Calculated properties

Crystal & Case & Theory & Remark & Result \\
\hline
bare Ru(0001) versus amorphous InGaZnO4 with 6.9 OH per nm² & initial uptake of bis(cyclopentadienyl)ruthenium with no inhibitor, precursor at 10 Pa & transition-state theory on optB88-vdW//r2SCAN+rVV10 (no better than guessing on published processes) & r2SCAN+rVV10 missed its lab check on sticking probabilities; first steps on ideal surfaces, not a film's selectivity; one patch of a glass that a learned potential made; the slab has a lower form; this approach missed its lab check on selectivity; uptake on Ru(0001) may be too high & log10[uptake rate on Ru(0001) / uptake rate on InGaZnO$_{4}$] at 150 °C 13.1; log10[uptake rate on Ru(0001) / uptake rate on InGaZnO$_{4}$] at 250 °C 11.4; log10[uptake rate on Ru(0001) / uptake rate on InGaZnO$_{4}$] at 350 °C 10.2 \\
bare cubic TaN(100), distorted & tricarbonyl(cycloheptatriene)molybdenum adsorbed, 1.54 nm² cell & r2SCAN+rVV10 & not checked against measurements; a structure isn't fully relaxed; its electronic state is in doubt; the adsorbed molecule has a nearly broken bond; the ideal slab's distortion is peculiar to this cell & molecular ΔE$_{ads}$ (negative for binding) -3.83 eV \\
pristine Co(0001) & reaction [C4H7O]* + MoCl5 → Cl* + [C4H7O]MoCl4* at a full inhibitor layer of butanal (bound by butanal → C4H7O* + ½ H2; 6.1 per nm²), less one molecule per cell,, 1.47 nm² of surface per supercell & r2SCAN+rVV10 & not checked against measurements; the reference layer relaxed to a lower form & adsorbed-product state energy with respect to the isolated reactants -1.55 eV \\
Si$_{0.5}$Ge$_{0.5}$(100)(2×1) at 1 ML H coverage (one H on each dimer atom) & reaction Ge-H* + SiCl4 → Ge-Cl* + SiHCl3, supercell area 1.22 nm², p$_{gas}$ = 10 Pa & transition-state theory on HSE06-D3(BJ)//r2SCAN+rVV10 & r2SCAN+rVV10 missed its lab check on sticking probabilities; one random arrangement of the alloy & base-10 logarithm of the per-site net rate in s⁻¹ at 150 °C, assuming no competing reactions -12.3; base-10 logarithm of the per-site net rate in s⁻¹ at 250 °C, assuming no competing reactions -9.9; base-10 logarithm of the per-site net rate in s⁻¹ at 350 °C, assuming no competing reactions -8.2; base-10 logarithm of the per-site net rate in s⁻¹ at 450 °C, assuming no competing reactions -7.0 \\
a-HfO$_{2}$ (6.7 OH nm⁻²) bearing O-Ru(cymene)(chd·H)* from O-H* + Ru(cymene)(chd) → O-Ru(cymene)(chd·H)* & reaction Ru(cymene)(chd·H)* + H2 → RuH(cymene)(chd·H)* + H* (with that H on an atom that held the fragment), supercell area 1.19 nm², p$_{gas}$ = 10 Pa & transition-state theory on ωB97M-V//r2SCAN+rVV10 & not checked against measurements; a by-product's leaving isn't counted; a lower path may exist; a product has no bond to the surface, and might desorb; one patch of a glass that a learned potential made; other bonds change too; with estimated vibrations & base-10 logarithm of the per-site net rate in s⁻¹ at 150 °C, assuming no competing reactions -17.0; base-10 logarithm of the per-site net rate in s⁻¹ at 250 °C, assuming no competing reactions -13.0; base-10 logarithm of the per-site net rate in s⁻¹ at 350 °C, assuming no competing reactions -10.2; base-10 logarithm of the per-site net rate in s⁻¹ at 450 °C, assuming no competing reactions -8.3 \\
hydroxylated hexagonal La$_{2}$O$_{3}$(0001) (10.0 OH/nm²) & bis(ethylcyclopentadienyl)ruthenium adsorbed on a full inhibitor layer of aniline (bound by aniline + OH* → C6H6N* + H2O; 3.3 per nm²), less one molecule per cell,, 1.20 nm² of surface per supercell & transition-state theory on rev-vdW-DF2//r2SCAN+rVV10 & not checked against measurements; the slab has a lower form; the surface has many forms, and lower ones may exist; with estimated vibrations & molecular desorption activation energy from the local Arrhenius slope at 250 °C 0.68 eV; log10 of the molecular desorption rate constant in s⁻¹ at 150 °C 10.1; log10 of the molecular desorption rate constant in s⁻¹ at 250 °C 11.7; log10 of the molecular desorption rate constant in s⁻¹ at 350 °C 12.7 \\
amorphous Si3N4 with 4.3 NH2 and 4.3 NH per nm², carrying the product of N-H* + MoO2(acac)2 → N-MoO2(acac)* + Hacac & reaction MoO2(acac)* + H2 → MoHO(OH)(acac)*, supercell area 2.33 nm², p$_{gas}$ = 10 Pa & transition-state theory on ωB97M-V//r2SCAN+rVV10 & not checked against measurements; its edge-sharing tetrahedra may be unusually reactive; one patch of a glass that a learned potential made; the precursor's own reaction is doubtful; the reference surface relaxed to a lower form; the slab has a lower form; with estimated vibrations & log10 k$_{fwd}$ (k$_{fwd}$ in s⁻¹, adsorbed reactant) at 250 °C -5.7 \\
bare Ru(0001) & reaction MoO2(acac)2 → MoO2(acac)* + acac* (MoO2(acac)2 = bis(acetylacetonato)dioxomolybdenum), 1.57 nm² cell & RPBE//r2SCAN+rVV10 & not checked against measurements & adsorbed-product state energy with respect to the isolated reactants -0.05 eV \\
amorphous SiO$_{2}$ with 4.1 OH per 100 Å² of surface & tetrakis(dimethylamido)hafnium adsorbed on a full inhibitor layer of octylphosphonic acid (bound by OctPO3H2 + OH* → PC8H18O3* + H2O; 4.1 per nm²), 1.45 nm² of surface per supercell & transition-state theory on r2SCAN+rVV10 & not checked against measurements; one patch of a glass that a learned potential made; the slab has a lower form; with estimated vibrations & molecular desorption activation energy from the local Arrhenius slope at 250 °C 0.69 eV; log10 A (s⁻¹), molecular desorption, 250 °C 19.1; log10 of the molecular desorption rate constant in s⁻¹ at 150 °C 10.9; log10 of the molecular desorption rate constant in s⁻¹ at 250 °C 12.5 \\
pristine Cu(111) & RuO4 adsorbed on a full inhibitor layer of thiophene (bound by thiophene → C4H3S* + ½ H2; 4.7 per nm²), less one molecule per cell,, supercell area 1.48 nm², p$_{gas}$ = 10 Pa & transition-state theory on rev-vdW-DF2//r2SCAN+rVV10 & not checked against measurements; with estimated vibrations & log₁₀ of the equilibrium fractional surface coverage of the undissociated molecule at 250 °C, reactions excluded 0.0 \\
bare (100) face of TiN & Mo(CO)6 adsorbed on a full inhibitor layer of benzaldehyde (bound by benzaldehyde → benzaldehyde*; 2.2 per nm²), 1.78 nm² of surface per supercell & transition-state theory on rev-vdW-DF2//r2SCAN+rVV10 & not checked against measurements; its electronic state is in doubt; with estimated vibrations & log10 of the molecular desorption rate constant in s⁻¹ at 150 °C 11.8 \\
H-passivated Ge(100)-2×1 with each dimer atom bonded to one H & reaction Ge-H* + MoCl5 → Ge-Cl* + MoHCl4, 1.28 nm² of surface per supercell & r2SCAN+rVV10 & this method missed its lab check on barriers; a lower path may exist; an electron probably moves on adsorption & transition-state energy relative to the adsorbed state 0.67 eV \\
Mo(110) with a (2×1) overlayer of 0.5 ML O in threefold hollow sites & MoCl5 adsorbed, 1.12 nm² of surface per supercell & transition-state theory on rev-vdW-DF2//r2SCAN+rVV10 & not checked against measurements; includes a rearrangement of the surface; the adsorbed molecule has a nearly broken bond & molecular desorption activation energy from the local Arrhenius slope at 250 °C 2.56 eV; log10 of the molecular desorption rate constant in s⁻¹ at 150 °C -12.8; log10 of the molecular desorption rate constant in s⁻¹ at 250 °C -6.9; log10 of the molecular desorption rate constant in s⁻¹ at 350 °C -3.0; log10 of the molecular desorption rate constant in s⁻¹ at 450 °C -0.2 \\
bare CoSi2(111), ending in a Si-Co-Si trilayer & MoCl5 adsorbed on a full inhibitor layer of (dimethylamino)trimethylsilane (bound by SiMe3(NMe2) → SiC5H14N* + H*; 2.7 per nm²), less one molecule per cell,, 1.10 nm² cell & transition-state theory on rev-vdW-DF2//r2SCAN+rVV10 & not checked against measurements; the adsorbed precursor is ionized, so this holds only at about one per cell; with estimated vibrations & molecular desorption activation energy from the local Arrhenius slope at 400 °C 1.11 eV; log10 of the molecular desorption rate constant in s⁻¹ at 250 °C 6.1; log10 of the molecular desorption rate constant in s⁻¹ at 400 °C 8.5; log10 of the molecular desorption rate constant in s⁻¹ at 550 °C 10.0 \\
wurtzite CoO(0001) with 5.7 bridging OH per nm² (a model of native cobalt oxide) & reaction O-[C6H11]* + HfCl4 → O-HfCl3* + [C6H11]Cl at a full inhibitor layer of 3-hexyne (bound by hexyne + H* → C6H11*; 2.8 per nm²), 1.40 nm² of surface per supercell & optB88-vdW//r2SCAN+rVV10 & not checked against measurements; from a constrained structure, not a true saddle; this method nearly closes the oxide's gap & apparent barrier (transition state vs. separated reactants) 2.44 eV; transition-state energy relative to the adsorbed state 2.92 eV \\
pristine W(110) & reaction C4H11OSi* → CH3* + C3H8OSi* at a full inhibitor layer of methoxytrimethylsilane (bound by SiMe3(OMe) → SiC4H11O* + ½ H2; 2.7 per nm²), 1.48 nm² of surface per supercell & transition-state theory on optB88-vdW//r2SCAN+rVV10 & r2SCAN+rVV10 missed its lab check on layers' densities and losses; other bonds change too; some of the layer's molecules broke further as it was packed; the products may lie far above their lowest places; with estimated vibrations & base-10 logarithm of the per-site net rate in s⁻¹ at 150 °C, assuming no competing reactions 0.7; base-10 logarithm of the per-site net rate in s⁻¹ at 250 °C, assuming no competing reactions 3.1; base-10 logarithm of the per-site net rate in s⁻¹ at 350 °C, assuming no competing reactions 4.7; base-10 logarithm of the per-site net rate in s⁻¹ at 450 °C, assuming no competing reactions 5.9 \\